Calculated properties

AgLi₂F₃ [P3̄m1], under 1.5 GPa; r2SCAN; atomic volume: 10 Å^3/atom